First-principles data

[r2SCAN+rVV10] bare bixbyite In2O3(111), reaction InCl3(PMe3)2* + 3 H* (on O) → In vacancy holding 3 H + InCl3(PMe3)2(g) at a top In atom (originally bonded to 5 O), 1.78 nm² cell (remark: not checked against measurements; a state may be metastable): desorption energy (E_des) of the etch product = 2.73 eV
[r2SCAN meta-GGA] polar orthorhombic (Pca21) Hf0.5Zr0.5O2 with V on 6.25% of the cation sites and N on 3.12% of the anion sites, stress-free, one quasi-random Hf15Zr15V2O62N2 cell (remark: not checked against measurements): lattice parameter a = 5.288 Å, unit-cell parameter b = 5.032 Å, cell length c = 5.070 Å
[r2SCAN meta-GGA] Si at the Σ9 (114)[1-10] symmetric tilt grain boundary in bcc Mo, substituting for Mo, 2.37 solute atoms per nm²: minimum Si-Mo internuclear distance = 2.54 Å, Q_Bader of solute Si = -0.71 e, change in grain boundary normal expansion with respect to the clean boundary = -0.13 Å
[optB88-vdW//r2SCAN+rVV10] bare Si(100), with buckled dimers (p(2×2)), reaction SiCl4 → SiCl3* + Cl*, 1.18 nm² cell (remark: r2SCAN+rVV10 missed its lab check on barriers; a lower path may exist; the path was followed in a higher electronic state): energy barrier with respect to the adsorbed state = 0.31 eV, E_TS relative to the separated reactants = -0.23 eV
[DFT (PBEsol)] Rh/Rh(111), single adatom at an A-type step with alternating Rh and Sb edge atoms (remark: the same calculation in r2SCAN+rVV10 missed its lab check on metal adatoms; the added element's arrangement is assumed; one such structure, met by chance): E_ads relative to the isolated atom, incorporated or surface-restructured configuration = -6.832 eV
[r2SCAN meta-GGA] interstitial Ru impurity in carbon-doped silicon oxide (SiCOH) with 2 CH3 per 3 Si, charge +1, mean over cells' lowest sites (remark: the glass is a bond-switching model): Bader partial charge of ruthenium = 0.78 e, spin moment of the whole cell (N↑ − N↓) = 3 μ_B
[harmonic transition-state theory on RPBE//rev-vdW-DF2] reaction Al(acac)(CH3)* → Al(acac)* + CH3* on Al-terminated θ-CuAl2(001) precovered with 10.9 O per nm², 1.46 nm² cell, acac: acetylacetonate (remark: the surface itself rearranges; the layer rearranges into a lower form than its reference; an adsorbed state may be short-lived; the layer has a lower arrangement that the search missed; the barrier may be too high, as the path starts above the reactants' lowest state; counts from the reactant's rearranged layer; the top may be too high, as its layer is in a higher form than the reactant's; may include a further rebuilding of the surface; the path may rise further; only an estimate, as no saddle converged): common logarithm of the rate constant of the back reaction in s⁻¹ per site, at 300 °C and unit coverages = -20.0
[ωB97M-V/SMD//B3LYP-D4 with 12 explicit outer waters] complexation reaction [Ga(H2O)6]³⁺ + H2P2O7²⁻ = [Ga(H2P2O7)(H2O)4]⁺ + 2 H2O in water, ligand, in any protonation state: pyrophosphate (remark: this method missed its lab check; the method's mean absolute error on like measurements is 1.8 log units): log10 of the stability constant at 25 °C = 5.3, standard Gibbs energy of reaction (Δ_rG°) at 25 °C = -30.2 kJ/mol
[optB88-vdW//rev-vdW-DF2] the reaction dmbd* + O* → CH3C(CH2)C(CH2)CH2* + OH* on Ru(10-15), dmbd: 2,3-dimethylbutadiene (remark: not checked against measurements): reaction energy E_rxn, non-interacting separate adsorbates = 0.28 eV
[ωB97M-V without VV10//ωB97X-D3(BJ)] gaseous Co(iPr-amd), name: (N,N'-diisopropylacetamidinato)cobalt (remark: not checked against measurements): static isotropic electronic polarizability α_iso = 22.8 Å^3
[transition-state theory on HSE06-D3(BJ)//r2SCAN+rVV10] a-Al2O3 with an OH site density of 7.2 sites/nm², reaction [C2H3O2]* + AlMe2(OiPr) → Me* + [C2H3O2]AlMe(OiPr)* (AlMe2(OiPr) = isopropoxodimethylaluminium) at a full inhibitor layer of acetic acid (bound by AcOH + OH* → C2H3O2* + H2O; 5.4 per nm²), less one molecule per cell,, 1.11 nm² cell, gas at 10 Pa (remark: not checked against measurements; an unconfirmed saddle; one patch of a glass that a learned potential made; the reference layer relaxed to a lower form; the slab has a lower form; with estimated vibrations): decadic logarithm of the rate coefficient in s⁻¹ for reaction out of the adsorbed state at 250 °C = -6.0
[ωB97M-V//r2SCAN+rVV10] BCl3 adsorbed on a bare In0.5Ga0.5As(110) slab, coverage 0.69 per nm², intact (remark: the same calculation in r2SCAN+rVV10 missed its lab check; the alloy is an ordered stand-in): E_ad (negative values indicate attraction to the surface) = -1.27 eV
[r2SCAN meta-GGA] In-Zn-O in the amorphous phase (In:Zn at. ratio 1:5), Zn atom (with a share of the trapped electrons; neighbours O at 1.94, 1.94 and 2.03 Å; nearest metal In at 2.68 Å; 1.68 Å from the defect) at an O vacancy (charge 0; the missing O was bonded to 1 In and 4 Zn; nearest metals Zn at 1.7 Å, Zn at 1.7 Å, In at 2.3 Å, Zn at 2.3 Å and Zn at 2.4 Å) (remark: a learned potential made the glass; it may ionize in a larger cell): additional s electron count in the atom's sphere compared with its defect-free value = 0.05
[RPBE//r2SCAN+rVV10] otherwise H-covered Si(001)-2×1, with one Ga atom in the nearest like top site that isn't bonded to the site, reaction SiHCl3(g) → SiHCl2* + Cl* (dissociative adsorption) at the two atoms of one dimer (bare Si and bare Si), no H on Ga, 2.36 nm² cell (remark: not checked against measurements): adsorption energy before reaction (negative if bound) = 0.17 eV, energy of the product relative to the separated reactants = -1.53 eV
[r2SCAN meta-GGA] Ga-Zn-O in the amorphous phase (Ga:Zn at. ratio 2:1), O atom (neighbours Ga at 1.89 Å (which has 4 O), Ga at 1.90 Å (3 O), Ga at 2.05 Å (6 O), Ga at 2.34 Å (5 O); 3.51 Å from the defect) at an O vacancy holding one H (charge 0; as H on metal; the missing O was bonded to 3 Ga; nearest metals Ga at 1.6 Å, Ga at 2.1 Å, Ga at 2.1 Å, Zn at 3.4 Å and Ga at 3.5 Å) (remark: not checked against measurements; a learned potential made the glass; this form is never the stable one in HSE06): ¹⁷O isotropic hfcc = -39.6 MHz, ¹⁷O hyperfine principal value (smallest in magnitude) = -31.0 MHz, ¹⁷O hyperfine coupling A_yy (intermediate-magnitude principal value) = -31.0 MHz, principal ¹⁷O HFCC (largest in magnitude) = -56.8 MHz
[ωB97M-V//ωB97X-D3(BJ)] the gas-phase dissociative ionization e⁻ + BH2(CF3) → BH2⁺ + CF3 + 2 e⁻ (remark: not checked against measurements): thermochemical threshold at 0 K = 12.66 eV
[r2SCAN ΔSCF on r2SCAN+rVV10 geometries] bare non-crystalline InGaZnO4, surface In atom (bonded to 3 O, and to F of the adsorbate; 0.7 Å below the adsorbate-free surface's top heavy atom) beside reacted NF3 (split into NO (with O from the slab, on O), F (on In and Zn) and 2 × F (on Ga)), coverage 0.86 per nm² (remark: its lab check passed, but had no case like this; one small patch, and a learned potential made the glass; other products may be lower): ΔBE(In 3d5/2) vs. the substrate peak = 0.85 eV, In 3d5/2 initial-state shift vs. the substrate line = 0.59 eV, screening component of the substrate-referenced indium 3d5/2 binding-energy shift = 0.26 eV
[PBEsol on rescaled r2SCAN geometries] niobium metal (Nb) (Im-3m, No. 229), C bound to a monovacancy (remark: not checked against measurements): log10 of the vacancy-to-host-atom ratio at which half of the carbon is trapped at 100 °C = -6.4, log10 of the vacancy-to-host-atom ratio at which half of the carbon is trapped at 400 °C = -4.0, log10 of the vacancy-to-host-atom ratio at which half of the carbon is trapped at 800 °C = -2.8
[PBE0-D3(BJ)//ωB97X-D3(BJ)] gaseous Ge(OH)(dmamp), name: (1-dimethylamino-2-methyl-2-propoxo)(hydroxo)germanium (remark: not checked against measurements): vertical ionization energy = 8.04 eV, adiabatic IE = 7.38 eV
[rev-vdW-DF2//r2SCAN+rVV10] bare W(110), MoF6 adsorbed on a full inhibitor layer of bis(dimethylamino)dimethylsilane (bound by SiMe2(NMe2)2 → SiC4H12N* + C2H6N*; 1.3 per nm²), 1.48 nm² cell (remark: not checked against measurements): molecular E_ads, negative for exothermic adsorption = -2.18 eV
[RPBE//rev-vdW-DF2] surface-bound C2H4 on silicon-terminated NbSi2(10-12) (remark: the same calculation in rev-vdW-DF2 missed its lab check): adsorption energy, with more negative values meaning stronger binding = -0.48 eV, formation energy with CH4(g) and H2(g) as reference states = 1.95 eV
[ωB97M-V//ωB97X-D3(BJ)] the gas-phase addition Mo((CH3)3CN)2(N(CH3)2)2 + H2O → Mo((CH3)3CNH)((CH3)3CN)(N(CH3)2)2(OH): Eckart κ(T) for the highest transition state at T = 100 °C = 3.2, Eckart κ(T) for the highest transition state at T = 200 °C = 2, Eckart κ(T) for the highest transition state at T = 300 °C = 1.6, Eckart κ(T) for the highest transition state at T = 400 °C = 1.4
[r2SCAN+rVV10] freestanding ZrO2 membrane with (011) faces and 12 cation layers, derived from the polar oIII polymorph (Pca2_1), polar axis c, bare, faces named by its polarization as cut (remark: this method missed its lab check; the film left that phase as it relaxed, and what it became depends on the search): relative change in interlayer spacing from the bulk value for cation layers 1 and 2 (layer 1 at the positive face of the polarisation) = -36.5 %, relative change in interlayer spacing from the bulk value for cation layers 2 and 3 (layer 1 at the positive face of the polarisation) = 39.1 %, relative change in interlayer spacing from the bulk value for cation layers 3 and 4 (layer 1 at the positive face of the polarisation) = -27.1 %, relative change in interlayer spacing from the bulk value for cation layers 4 and 5 (layer 1 at the positive face of the polarisation) = 30.9 %, relative change in interlayer spacing from the bulk value for cation layers 5 and 6 (layer 1 at the positive face of the polarisation) = -23.7 %, relative change in interlayer spacing from the bulk value for cation layers 6 and 7 (layer 1 at the positive face of the polarisation) = 28.8 %
[HSE06 ΔSCF on r2SCAN+rVV10 geometries] Si0.5Ge0.5(100)-(2×1), with one H on each dimer atom, surface Ge atom (bonded to H and 2 Ge, and to Ga of the adsorbate; 0.2 Å above the adsorbate-free surface's top heavy atom) beside reacted GaMe3 (split into C2H6Ga (on Ge) and CH3 (on Si)), coverage 0.82 per nm² (remark: its lab check passed, but had no case like this; one random arrangement of the alloy; a 3p hole stands in for the 3d one; other products may be lower): Ge 3d5/2 XPS peak position on a binding-energy scale zeroed at the adsorbate-free surface's vacuum level and calibrated with one measured line = 33.70 eV, ΔBE(Ge 3d5/2) vs. the substrate peak = 0.02 eV
[r2SCAN-D4//ωB97X-D3(BJ)] gas-phase dissociation GeCl2(NMe3) → GeCl2 + NMe3 (remark: not checked against measurements): 0 K bond dissociation energy = 1.17 eV
[scalar-relativistic r2SCAN] an isolated pair of neutral Na and Ge atoms, lowest electronic state found, positive if the Ge end is positive: dipole at 0.45 Å internuclear separation = -0.28 D, dipole at 0.5 Å internuclear separation = 0.41 D, dipole at 0.6 Å internuclear separation = -0.83 D, dipole at 0.7 Å internuclear separation = -3.70 D, dipole at 0.8 Å internuclear separation = -3.94 D, dipole at 0.9 Å internuclear separation = -4.11 D
[RPBE on r2SCAN geometries] Si-for-W substitution in amorphous WSi2, mean over sites (remark: not checked against measurements; a learned potential made the glass; the glass settled further at some sites): ΔE_sub, reference: bulk Si, bulk W = 1.49 eV
[HSE06 hybrid DFT] Ge DB backed by three Ge atoms near the Ge(001)/GeO2 interface, 1.5 Å into the Ge from interface 2 (remark: one site in one model): net spin magnetic moment in charge state +1 = 0.00 μ_B, shortest bond length of the Ge atom, to Ge, charge state +1 = 2.404 Å, partial charge of the germanium atom from intrinsic atomic orbitals, charge state +1 = 0.18 e
[DFT (PBEsol)] α-cristobalite SiO2(101) surface with 4.9 single silanol groups per nm², band of the O-H stretch of weakly hydrogen-bonded OH bonded to Hf and Si (one mode per cell) at the reacting site after the step Hf-O-H* + ZrCl4 → Hf-O-ZrCl3* + HCl (earlier: HfCl4 binds at O-H and loses Cl as HCl, then H2O replaces the grafted group's Cl with OH, releasing HCl (three times)), 1.6 nm² cell (remark: not checked against measurements; the product may have lower forms): surface-normal component of the infrared intensity per cell = 6.9 km/mol
[r2SCAN-D4//ωB97X-D3(BJ)] cleavage of the MgI–Cl bond in gas-phase MgClI (remark: not checked against measurements): 0 K bond dissociation energy = 4.65 eV
[r2SCAN+rVV10] unsupported (001) nanosheet comprising 8 cationic layers of m-Hf0.5Zr0.5O2 (P21/c), Hf and Zr in alternate planes, bare (remark: this method missed its lab check): expansion (+) or contraction (−) of the 1–2 cation layer spacing relative to bulk (numbering starts at the face with the higher vacuum level) = 1.6 %, expansion (+) or contraction (−) of the 2–3 cation layer spacing relative to bulk (numbering starts at the face with the higher vacuum level) = 1.1 %, expansion (+) or contraction (−) of the 3–4 cation layer spacing relative to bulk (numbering starts at the face with the higher vacuum level) = 0.7 %, expansion (+) or contraction (−) of the 4–5 cation layer spacing relative to bulk (numbering starts at the face with the higher vacuum level) = 0.6 %, expansion (+) or contraction (−) of the 5–6 cation layer spacing relative to bulk (numbering starts at the face with the higher vacuum level) = 0.7 %, expansion (+) or contraction (−) of the 6–7 cation layer spacing relative to bulk (numbering starts at the face with the higher vacuum level) = 1.2 %
[rev-vdW-DF2] CuAl (111) (C2/m, No. 12), outer planes as cut: Al2/Cu/AlCu/Cu at depths of 0.0/0.8/1.1/1.4 Å, axes: 12.1 × 4.1 × 6.9 Å (remark: not checked against measurements): surface energy γ (at mid-range chemical potentials) = 1.71 J/m^2, surface energy γ (Al-poor limit) = 1.74 J/m^2, surface energy γ (Al-rich limit) = 1.67 J/m^2